At the r2SCAN level, interstitial Ni in diamond-cubic Ge [Fd-3m] (at the measured lattice, charge 0) shows an avg. Bader charge (6 Ge sites, 2.4 Å from defect center) of -0.03 e, an atoms-in-molecules (AIM) charge of one germanium atom 3.6 Å from the defect's center of 0.01 e, an avg. Bader charge (7 Ge sites, 3.7 Å from defect center) of 0.01 e and an avg. Bader charge (3 Ge sites, 4.7 Å from defect center) of 0.03 e.